r²SCAN run on ordered Ba0.5Ca0.5HN (space group I41md) finished: relative permittivity εr (electronic contribution, averaged over directions) = 4.444, n∞ (orientational average) = 2.108